[r²SCAN] AlCu2IrSc4 (space group R-3m): energy of formation = -0.59 eV/atom
[PET-OMat-S (machine-learned potential)] ordered ZrPtSi0.25Ge0.75 (space group Pm): energy of formation = -1.04 eV/atom
[r²SCAN] TiCo2Al3 (space group P4/mmm): energy of formation = -0.50 eV/atom
[r²SCAN] ordered HgSn0.5Ge0.5P2 (space group I-4): energy of formation = 0.00 eV/atom
[GGA-PBEsol] BiPtBa (space group P63/mmc): energy of formation = -0.70 eV/atom
[r²SCAN] Ca2AlGa7 (space group C222): energy of formation = -0.41 eV/atom
[GGA-PBEsol] ordered Mg0.5Zn0.5S0.5Se0.5 (space group Pm): energy of formation = -1.01 eV/atom
[TM] AuMoTi2 (space group Fm-3m) (remark: doubtful: it includes the strain energy of another functional's geometry): energy of formation = -0.26 eV/atom